Compound; Space group; Theory; Result
orthorhombic Pd2B (101) surface; Pnnm, no. 58; PBE; work function 5.08 eV
monoclinic Sr2AlH4I3; Pc, no. 7; r2SCAN+rVV10; "density 3.63 g/cm³; cohesive energy 3.13 eV/atom"